First-principles data

Formula	Space group	System	Method	Remark	Result
Sr2Pd(101) surface	I4/mcm	film 10.1 angstroms in thickness	HSE12s	-	N(E) within ~0.2 eV of EF 0.569 states/eV per atom
MnAl (manganese aluminum)	P4/mmm	(101)-oriented surface, film 10.7 angstroms in thickness	PBEsol	-	N(E) within ~0.2 eV of EF 0.685 states/eV per atom; spin polarisation near the Fermi level -38.85 %; max. atomic spin moment ms 2.728 μ_B
RhPdBi4(101) surface	P4/mmm	film 11.6 angstroms in thickness	HSE12s	doubtful: the k-mesh, or the interpolation on it, may be too coarse	N(E) within ~0.2 eV of EF 0.374 states/eV per atom
CaPtP(110) surface	P2_13	film 8.7 angstroms in thickness	r²SCAN+SOC	-	N(E) within ~0.2 eV of EF 0.318 states/eV per atom
Co2Ni3Cu2(100) surface	I4mm	film 6.1 angstroms in thickness	PBEsol	-	N(E) within ~0.2 eV of EF 1.030 states/eV per atom; spin polarisation near the Fermi level -65.02 %; max. atomic spin moment ms 1.921 μ_B
HfCu2Si2(100) surface	I4/mmm	film 3.7 angstroms in thickness	HSE06	-	N(E) within ~0.2 eV of EF 0.408 states/eV per atom
FePtNi2(100) surface	I-4m2	film 7.3 angstroms in thickness	PBEsol	-	N(E) within ~0.2 eV of EF 1.131 states/eV per atom; spin polarisation near the Fermi level -55.11 %; max. atomic spin moment ms 3.109 μ_B
FeSb2	Pnnm	(010) surface, 12.9 Å film	r²SCAN+rVV10	-	N(E) within ~0.2 eV of EF 0.600 states/eV per atom; spin polarisation near the Fermi level -23.81 %; max. atomic spin moment ms 2.423 μ_B
Ta7Cr6(10-11) surface	R-3m	film 8.4 angstroms in thickness	PBEsol	-	N(E) within ~0.2 eV of EF 1.172 states/eV per atom
V3Ru4Zn	R-3m	-	HSE06	-	N(E) within ~0.2 eV of EF 0.589 states/eV per atom
TiPd2Au4	C2/m	-	PBEsol	-	N(E) within ~0.2 eV of EF 0.510 states/eV per atom; VRH shear modulus G 57.40 GPa; polycrystalline Young's modulus (Hill) 156.2 GPa; polycrystalline Poisson's ratio ν (Hill average) 0.360; longitudinal sound velocity vl (polycrystalline) 4.100 km s⁻¹; transverse wave speed cT in a polycrystalline solid 1.917 km s⁻¹
Hf2GaN(11-20) surface	R3m	film 7.9 angstroms in thickness	PBEsol	-	N(E) within ~0.2 eV of EF 0.644 states/eV per atom
RhAl6Ge2(10-10) surface	P-62m	film 5.8 angstroms in thickness	r2SCAN	-	N(E) within ~0.2 eV of EF 0.349 states/eV per atom
TiPo(10-10) surface	P6_3/mmc	film 12.9 angstroms in thickness	r2SCAN	-	N(E) within ~0.2 eV of EF 0.873 states/eV per atom
Sr3Zn2Sn4(010) surface	C2/m	film 9.3 angstroms in thickness	HSE06	-	N(E) within ~0.2 eV of EF 0.365 states/eV per atom
ordered Hf0.8Zr0.2C(110) surface	I4/m	film 15.5 angstroms in thickness	TASK	-	N(E) within ~0.2 eV of EF 0.092 states/eV per atom
Li2CaAg2As2(10-11) surface	R-3m	film 3.7 angstroms in thickness	SCAN+rVV10	-	N(E) within ~0.2 eV of EF 0.183 states/eV per atom
BaSr	P-3m1	(10-10) surface, 11.0 Å film	PBEsol	doubtful	N(E) within ~0.2 eV of EF 1.765 states/eV per atom
Pu2Rh2In(100) surface	P4/mbm	film 11.1 angstroms in thickness	LDA	-	N(E) within ~0.2 eV of EF 3.036 states/eV per atom; spin polarisation near the Fermi level 78.86 %; max. atomic spin moment ms 4.768 μ_B
HfTaNb2S8	C2/m	sheet, 1 layer thick	r²SCAN+D3(BJ)	-	N(E) within ~0.2 eV of EF 0.358 states/eV per atom
Mg2Zn3Ga4	Fmmm	-	HSE06	-	N(E) within ~0.2 eV of EF 0.308 states/eV per atom
AgCu8(10-11) surface	R-3	film 15.1 angstroms in thickness	r2SCAN	-	N(E) within ~0.2 eV of EF 0.286 states/eV per atom
VPt(110) surface	P4/mmm	film 5.7 angstroms in thickness	PBEsol	-	N(E) within ~0.2 eV of EF 1.097 states/eV per atom
Hf5Zn	Cmmm	-	PBEsol	-	N(E) within ~0.2 eV of EF 0.943 states/eV per atom; VRH shear modulus G 44.68 GPa; polycrystalline Young's modulus (Hill) 117.9 GPa; polycrystalline Poisson's ratio ν (Hill average) 0.320; longitudinal sound velocity vl (polycrystalline) 3.574 km s⁻¹; transverse wave speed cT in a polycrystalline solid 1.840 km s⁻¹